We ran rev-vdW-DF2 on Al(N(CH₃)₂)Cl₂(ad) → Al(N(CH₃)₂)Cl(ad) + Cl(ad) (γ-TiAl(110) slab, Al termination) (remark: this method missed its lab check) and found that its activation energy from the adsorbed reactant is 0.26 eV and its apparent activation barrier, referenced to the gas-phase reactant is -2.19 eV.
When the surface reaction CH(ads) + O(ads) → OH(ads) + C(ads) on Ir(111) is calculated with harmonic transition-state theory on r²SCAN+rVV10//rev-vdW-DF2 (remark: the same calculation in rev-vdW-DF2 missed its lab check on barriers), the log10 of the forward rate coefficient in s⁻¹ per surface site at 200 °C, for unit coverages of the reactants is -7.1, the log10 of the forward rate coefficient in s⁻¹ per surface site at 300 °C, for unit coverages of the reactants is -3.6, the log10 of the forward rate coefficient in s⁻¹ per surface site at 400 °C, for unit coverages of the reactants is -1.0 and the log10 k_b (s⁻¹ per site, unit coverages) at 300 °C is 2.1.
We ran r2SCAN on polar orthorhombic (Pca21) ZrO2 with Ba on 3.12% of the cation sites and compensating vacancies on 1.56% of the O sites ((111) film at 0% biaxial strain, one quasi-random Zr31BaO63 cell, single domain, axis 1 the long one and 3 along the polarization as counted from fluorite) (remark: not checked against measurements) and found that its piezoelectric coefficient e33 is -1.44 C/m², its piezoelectric coefficient e31 is -1.90 C/m², its piezoelectric coefficient e32 is -2.04 C/m², its piezoelectric coefficient e15 is -0.32 C/m² and its piezoelectric coefficient e24 is 0.64 C/m².
We ran HSE06 on the Mn interstitial in diamond-cubic germanium [Fd3̄m] (net spin 5 μB at charge +2 and 4 μB at charge +1) (remark: such energies were too low in their lab check) and found that its vertical transition energy for radiative electron capture, initial charge state +2 is 0.25 eV, its vertical optical transition energy for electron ionization at q = +1 is 0.40 eV, its photon energy of vertical emission on hole capture at charge +1, if radiative is 0.39 eV and its vertical absorption energy for exciting a valence band electron to the defect at charge +2 is 0.54 eV.
We ran ωB97X-D3(BJ) on the reactant complex of the gas-phase ligand exchange Rh(acac)(cod) + Al(CH3)3 → Rh(CH3)(cod) + Al(acac)(CH3)2 (singlet; acac: acetylacetonate, cod: 1,5-cyclooctadiene) and found that its aluminum–oxygen distance for the bond that the reaction forms is 1.98 angstrom and its Al-O Mayer bond order (bond formed by the reaction) is 0.40.
We ran r²SCAN + Boltzmann transport with a constant mean free path on V₂GeC MAX phase (r2SCAN structure) (remark: this method missed its lab check; the mean Hall coefficient's sign depends on the scattering that is assumed; the bands' parts of the mean Hall coefficient nearly cancel, so unequal scattering could change even its sign) and found that its ordinary low-field Hall coefficient R_H for B ∥ a at 295 K (negative for electrons) is -1.87 ×10⁻¹⁰ m³/C, its ordinary Hall resistivity per unit field ρ_H/B at 295 K for weak B along c (negative for electron-like conduction) is -0.194 ×10⁻¹⁰ m³/C and its orientation-averaged normal Hall coefficient at 295 K (low field, negative for n-type conduction) is -1.31 ×10⁻¹⁰ m³/C.
When CNH* ⟶ CN* + H* at the Si-terminated (011) facet of IrSi (lattice constants b < a < c) is calculated with harmonic transition-state theory on optB88-vdW//rev-vdW-DF2 (remark: the same calculation in rev-vdW-DF2 missed its lab check on barriers), the log10 of the forward rate constant in s⁻¹ at 200 °C is 0.8, the log10 of the forward rate constant in s⁻¹ at 300 °C is 3.0, the log10 of the forward rate constant in s⁻¹ at 400 °C is 4.5 and the log10 k_b (s⁻¹ per site, unit coverages) at 300 °C is 4.2.
When one Mg atom in Ta(110) (substitutional site, top surface layer) is calculated with r²SCAN+rVV10 on rescaled rev-vdW-DF2 geometries (remark: the same calculation in rev-vdW-DF2 missed its lab check on pure metals), the formation energy of substitutional Mg on the Ta site (referenced to the elemental solids) is -0.11 eV and the segregation energy E_seg with respect to the same type of site at a depth of 4.6 Å (negative if this site is favoured) is -1.20 eV.